First-principles data

Rh3Cu3Al2 in R-3m, rhombohedral (at 8 GPa) was studied in GGA-PBEsol, where its D(E) averaged from about 0.2 eV below to about 0.2 eV above E_F equals 0.706 states/eV per atom.